Calculated properties

Ag₂AuBr₃ in P3̄m1, #164 was studied in PET-OMat-S (machine-learned potential), where its lowest optical phonon at the zone centre (negative if imaginary) equals -55.62 cm⁻¹.